Computed values

Formula; Space group; Case; observed; Functional; Remark; Result
substitutional Fe–S vacancy complex, with Fe at the Mo site, in freestanding monolayer 2H-MoS2; -; -; -; dielectric-dependent range-separated hybrid r2SCAN; such values missed their lab check; "charge-state transition level (-1/-2) referenced to the VBM 2.76 eV; charge-state transition level (-1/-2) under the CBM -0.01 eV; (-1/-2) transition level referenced to vacuum -3.90 eV"
AlN; -; substitutional Si impurity at the N site, M_tot = 1 μ_B at q = +4, M_tot = 2 μ_B at q = +3; -; HSE06; "it has rearranged away from the named sites; one charge is never the lowest (negative U); an unsure charge correction"; "charge-state transition level (+4/+3) referenced to the VBM 1.11 eV; charge-state transition level (+4/+3) under the CBM 4.48 eV"
GaN; -; O interstitial; -; HSE06; "a lower state may be missing; the host's gap may be too narrow; this method missed its lab check"; "charge-state transition level (+1/0) referenced to the VBM 1.15 eV; charge-state transition level (+1/0) under the CBM 2.06 eV; charge-state transition level (0/-2) referenced to the VBM 2.79 eV; charge-state transition level (0/-2) under the CBM 0.42 eV"
an adatom of K on free-standing monolayer h-BN; -; -; -; rev-vdW-DF2; such values missed their lab check; "charge-state transition level (+1/0) referenced to the VBM 2.37 eV; (+1/0) transition level referenced to vacuum -3.60 eV"
freestanding 1T-HfSe2 monolayer with one Ni adatom; -; -; -; r2SCAN+rVV10 + SOC; "the same atoms are lower as another defect; such values missed their lab check"; "charge-state transition level (+1/0) referenced to the VBM -0.10 eV; charge-state transition level (+1/0) under the CBM 0.88 eV; (+1/0) transition level referenced to vacuum -5.81 eV"
m-HfO2; -; substitutional N impurity at the O site paired with a substitutional Ti impurity at the Hf site, most stable geometry for each charge state; -; r2SCAN; not checked against measurements; "charge-state transition level (+3/+2) referenced to the VBM 0.75 eV; shift per unit pressure of the (+3/+2) defect level measured from the valence band edge, ET − EV -12 meV/GPa; d[EC − ε(+3/+2)]/dP 18 meV/GPa"
diamond cubic Si; Fd-3m; interstitial Mo; Si (Fd-3m): defect level above the valence band = 0.28 eV (single crystal, for Mo, single donor, interstitial Mo, average of several groups' results); HSE06; "a lower state may be missing; less sure for a partly filled d or f shell; this method missed its lab check"; "charge-state transition level (+1/0) referenced to the VBM 0.31 eV; charge-state transition level (+1/0) under the CBM 0.83 eV"
ordered Hf0.5Zr0.5O2; Cmmm; substitutional Er impurity at the Zr site; -; DD-RSH-CAM; "a lower state may be missing; this method missed its lab check; 4f levels left out"; "charge-state transition level (0/-1) referenced to the VBM 1.30 eV; charge-state transition level (0/-1) under the CBM 5.15 eV"